DFT results

compound, space group, method, result
Li2TaNbO6, R-3, DFT-PBE, elastic constant C33 275.5 GPa; elastic constant C44 110.9 GPa; Poisson's ratio (Hill average) 0.220; longitudinal speed of sound in a polycrystal 6.840 km/s; transverse speed of sound in a polycrystal 4.097 km/s; elastic Debye temperature 609.5 K
InScN₂, P3m1, DFT-PBEsol, elastic constant C33 93.55 GPa; elastic constant C44 67.69 GPa
LuB2C2, P4/mbm, DFT-PBEsol, elastic constant C33 245.6 GPa; elastic constant C44 88.29 GPa; Poisson's ratio (Hill average) 0.225; longitudinal speed of sound in a polycrystal 6.908 km/s; transverse speed of sound in a polycrystal 4.116 km/s; elastic Debye temperature 641.1 K
Sc4InN5, I4/mmm, DFT-PBE, elastic constant C33 325.4 GPa; elastic constant C44 144.2 GPa; Poisson's ratio (Hill average) 0.214; longitudinal speed of sound in a polycrystal 8.467 km/s; transverse speed of sound in a polycrystal 5.110 km/s; elastic Debye temperature 738.5 K
Au₄Rb₃Cs, P4/mmm, DFT (LDA), elastic constant C33 27.33 GPa; elastic constant C44 15.12 GPa; Poisson's ratio (Hill average) 0.323
Ga5AlAs5Sb, P3m1, DFT (r2SCAN), elastic constant C33 156.6 GPa; elastic constant C44 35.03 GPa; Poisson's ratio (Hill average) 0.238; Vickers hardness (empirical estimate) 6.571 GPa
Pb₃S₂Se, P3̄m1, DFT-PBE, elastic constant C33 77.32 GPa; elastic constant C44 43.47 GPa; Poisson's ratio (Hill average) 0.255; longitudinal speed of sound in a polycrystal 3.513 km/s; transverse speed of sound in a polycrystal 2.015 km/s; elastic Debye temperature 218.0 K
MgGeN2, R3m, DFT-PBEsol, elastic constant C33 304.6 GPa; elastic constant C44 51.93 GPa; Poisson's ratio (Hill average) 0.285; longitudinal speed of sound in a polycrystal 7.328 km/s; transverse speed of sound in a polycrystal 4.018 km/s; elastic Debye temperature 583.1 K
Cu₃InO₂, R3̄m, DFT-PBEsol, elastic constant C33 85.00 GPa; elastic constant C44 4.53 GPa
MoSiC₂, P6₃mc, DFT-PBE, elastic constant C33 429.5 GPa; elastic constant C44 76.92 GPa; Poisson's ratio (Hill average) 0.294; longitudinal speed of sound in a polycrystal 8.127 km/s; transverse speed of sound in a polycrystal 4.393 km/s; elastic Debye temperature 642.3 K
Mo₃WN₄, P6̄m2, DFT-PBEsol, elastic constant C33 809.3 GPa; elastic constant C44 243.9 GPa
SnSi4C3Ge2, P3m1, GFN1-xTB (tight binding), elastic constant C33 246.8 GPa; elastic constant C44 38.11 GPa; Poisson's ratio (Hill average) 0.307; Vickers hardness (empirical estimate) 7.633 GPa
AlBCO, P3m1, rev-vdW-DF2, elastic constant C33 55.60 GPa; elastic constant C44 16.14 GPa
NaLiTa2O6, R3, DFT-PBEsol, elastic constant C33 241.2 GPa; elastic constant C44 78.79 GPa; highest zone-centre vibration of the computed cell 926.5 cm⁻¹; Poisson's ratio (Hill average) 0.224; longitudinal speed of sound in a polycrystal 5.675 km/s; transverse speed of sound in a polycrystal 3.384 km/s
GaLu₃O₆, R3̄, DFT (r2SCAN), elastic constant C33 226.8 GPa; elastic constant C44 68.81 GPa; highest zone-centre vibration of the computed cell 649.4 cm⁻¹; Poisson's ratio (Hill average) 0.316; longitudinal speed of sound in a polycrystal 5.482 km/s; transverse speed of sound in a polycrystal 2.845 km/s
SnCuAg, I4/mmm, DFT-PBEsol, elastic constant C33 166.7 GPa; elastic constant C44 9.50 GPa; Poisson's ratio (Hill average) 0.399; longitudinal speed of sound in a polycrystal 3.590 km/s; transverse speed of sound in a polycrystal 1.470 km/s; elastic Debye temperature 189.6 K
MoGeSi, I4mm, DFT-PBE, elastic constant C33 386.1 GPa; elastic constant C44 162.6 GPa
LaSiGeNbO₈, I4̄m2, DFT (r2SCAN), elastic constant C33 389.6 GPa; elastic constant C44 64.68 GPa; highest zone-centre vibration of the computed cell 1034 cm⁻¹; Poisson's ratio (Hill average) 0.330; longitudinal speed of sound in a polycrystal 7.422 km/s; transverse speed of sound in a polycrystal 3.738 km/s
Al₂Ga₂InAs₅, R3m, DFT-PBEsol, elastic constant C33 132.1 GPa; elastic constant C44 32.39 GPa; Poisson's ratio (Hill average) 0.263; Vickers hardness (empirical estimate) 5.583 GPa; longitudinal speed of sound in a polycrystal 4.927 km/s; transverse speed of sound in a polycrystal 2.796 km/s
Ti₂SiGe, P6̄m2, DFT-PBEsol, elastic constant C33 217.8 GPa; elastic constant C44 110.8 GPa
SnAl₂CaO₆, R3̄, DFT-PBEsol, elastic constant C33 170.5 GPa; elastic constant C44 37.36 GPa; highest zone-centre vibration of the computed cell 633.7 cm⁻¹; Poisson's ratio (Hill average) 0.263; longitudinal speed of sound in a polycrystal 7.154 km/s; transverse speed of sound in a polycrystal 4.057 km/s
In₅P₃As₂, I4̄m2, DFT-PBEsol, elastic constant C33 87.69 GPa; elastic constant C44 39.26 GPa; Poisson's ratio (Hill average) 0.293; Vickers hardness (empirical estimate) 4.502 GPa; longitudinal speed of sound in a polycrystal 4.458 km/s; transverse speed of sound in a polycrystal 2.413 km/s
TaSiC₂, P6₃mc, DFT-PBEsol, elastic constant C33 348.2 GPa; elastic constant C44 69.46 GPa
Pt₃Th, P6₃/mmc, DFT-PBEsol, elastic constant C33 276.8 GPa; elastic constant C44 28.11 GPa; Poisson's ratio (Hill average) 0.385; longitudinal speed of sound in a polycrystal 3.787 km/s; transverse speed of sound in a polycrystal 1.640 km/s; elastic Debye temperature 209.2 K